When B20 cobalt monogermanide (applied [001]–[110] shear of +3.6%) is calculated with DFT (PBEsol), the elastic strain energy is 4.655 meV per atom and the σ_shear is 3.441 GPa.